Calculated properties

Calculations on the (010) surface of Sc2Se3 [P21/m] (3.8 Å film) with r2SCAN yield a surface energy per unit area of 0.48 J/m^2.
Calculations on the Ag1 Ba1 Ga1 Mg1 (11-20) surface [R3m] (9.4 Å slab) with PBEsol yield a DOS within ~0.2 eV of EF of 0.493 states/eV per atom.
Calculations on the (10-10) surface of In2GaAs2Sb [P-3m1] (6.8 Å film) with r2SCAN (remark: doubtful) yield a DOS within ~0.2 eV of EF of 0.327 states/eV per atom.
Calculations on the Rh1 Ta5 (110) surface [P4/mmm] (6.9 Å slab) with r2SCAN yield an average nearest-neighbour interatomic distance of 2.733 Å, a separation of the film's two opposite outermost atomic planes of 4.574 Å and a shortest interatomic distance of 2.596 Å.
With PBEsol+DMFT, we obtain for a substitutional Cr impurity at the Ti site (CrTi) in LiNbO3-type magnesium metatitanate [R3c] (1 out of 8) a max. long-lived d moment (PM state) of 1.960 Bohr magnetons and a max. instantaneous d moment of 2.298 Bohr magnetons.
With AM05, we obtain for the Pt5 Ti1 (100) surface [Cmmm] (9.7 Å slab) a vacuum work function of 4.97 eV.
Calculations on a substitutional Sc impurity at the Ca site (ScCa) in Ca1 Cu1 La1 S1 Se2 [Cmcm] (1 out of 6) with PBEsol yield a substitution energy E_sub of 1.35 eV.
Calculations on the Ag1 Ga1 Sr2 (110) surface [P4/mmm] (13.5 Å slab) with PBEsol yield a theoretical energy band gap of 0.00 eV.
With HSE06+D3(BJ), we obtain for a substitutional P impurity at the Te site (PTe) (site 3 of 3) in Pt3 S5 Sn1 Te3 [P1] (1 out of 6) a DOS within ~0.4 eV of EF of 0.170 states/eV per atom.
Calculations on the Ir5 Pd1 (10-10) surface [P-3m1] (9.4 Å slab) with BLYP yield a vacuum work function of 4.78 eV.
With HSE06, we obtain for C substituting for N in V3Ga2N [P4132] (1 in 4) a DOS within ~0.4 eV of EF of 0.377 states/eV per atom.
Calculations on Ag2 Cd1 Ge1 S4 [Pmn2₁] with PBE0 yield a theoretical widest gap in the density of states around EF of 2.445 eV and a theoretical energy of the lowest unoccupied state relative to the highest occupied state of 2.445 eV. Experimentally, Ag2 Cd1 Ge1 S4 (orthorhombic) has a band gap of 2.32 eV.
With r2SCAN, we obtain for the Cu2 Si2 Sr1 (100) surface [I4/mmm] (4.1 Å slab) a DOS within ~0.2 eV of EF of 0.599 states/eV per atom.
With vdW-DF, we obtain for Ag1 Ca2 Pd4 Sb3 [P-4m2] a DOS within ~0.4 eV of EF of 0.494 states/eV per atom.
Calculations on the (11-20) surface of AlBAs2 [R3m] (9.2 Å film) with HISS yield a theoretical energy band gap of 1.40 eV.
With PBEsol, we obtain for the orthorhombic potassium cyanide (001) surface [Pmmn] (5.3 Å slab) an electron affinity (EA) of 1.10 eV.
Calculations on Ag1 In1 Se1 Te1 [P2₁] with r2SCAN yield an atomic volume of 31.1 A^3/atom.
Calculations on Pd12 Pt1 Sn3 [P4/mmm] with HSE06 yield a theoretical energy of the lowest unoccupied state relative to the highest occupied state of 0.000 eV.
Calculations on a neutral vacancy on the Hf sublattice (VHf) (8-fold site) in Ga3 Hf5 [P6₃/mcm] (32-atom supercell) with r2SCAN yield a DOS within ~0.4 eV of EF of 0.658 states/eV per atom.
Calculations on a neutral H interstitial in Ag9Cu3Sn4 [Pm] (32-atom cell) with PBEsol (remark: doubtful: the k-mesh, or the interpolation on it, may be too coarse) yield a DOS within ~0.4 eV of EF of 0.276 states/eV per atom.
With PET-OMat-S (machine-learned potential), we obtain for Ge2 Mn3 [R-3m] a bulk elastic modulus of 102 GPa.
Calculations on the B1 La2 Pd6 (0001) surface [R-3m] (5.1 Å slab) with r2SCAN yield a theoretical energy band gap of 0.00 eV.
With PET-MAD-S 1.6 (machine-learned potential), we obtain for the (101) surface of YScAs [P4/nmm] (10.8 Å film) a surface energy per unit area of 1.56 J/m^2.
Calculations on ordered Hf₀.₅Ti₀.₅MoN [Pm] with r2SCAN yield a unit-cell edge length a of 4.785 Å, a length of lattice vector b of 3.003 Å and a length of lattice vector c of 5.317 Å.
With HSE06, we obtain for the Au2 Ca2 Ga1 Mg3 (010) surface [Cm] (6.5 Å slab) (remark: doubtful: it includes the strain energy of another functional's geometry) a surface energy per unit area of 0.87 J/m^2.
Calculations on a neutral Al-on-As antisite (site 1 of 7) in InAl7As7Sb [Cm] (48-atom cell) with RS-DDH (remark: doubtful) yield a theoretical widest gap in the density of states around EF of 0.627 eV and a theoretical energy of the lowest unoccupied state relative to the highest occupied state of 0.627 eV.
With r2SCAN, we obtain for the neutral K self-interstitial (Kᵢ) in C2 Cu1 K1 [P4₂/mmc] (32-atom supercell) a displacement d_max of the most displaced host atom of 0.644 Å.
Calculations on a substitutional H impurity at the O site (HO) (site 1 of 3) in Bi2 O6 S1 [C2/c] (doped with 4.17% hydrogen) with r2SCAN yield a net spin magnetic moment per cell of 1 Bohr magnetons.
Calculations on a substitutional Cu impurity at the Ir site (CuIr) in In6 Ir1 [P4/mmm] (1 out of 4) with PBEsol (remark: doubtful) yield a substitution energy E_sub of 0.44 eV.
With r2SCAN, we obtain for a substitutional Ge impurity at the As site (GeAs) (site 3 of 3) in As5 P1 Sc6 [C2/m] (1 out of 20) a DOS within ~0.4 eV of EF of 0.144 states/eV per atom.
Calculations on a substitutional As impurity at the Se site (AsSe) in ordered ZnSe₀.₂₅Te₀.₇₅ [P-43m] (1 out of 4) with PBEsol (remark: doubtful) yield a substitution energy E_sub of 1.50 eV.
With HISS, we obtain for a (110)-cut slab of Mg1 Ti1 Zn2 (around 9 angstroms thick, outermost magnesium swapped out for cadmium) a DOS within ~0.2 eV of EF of 0.320 states/eV per atom.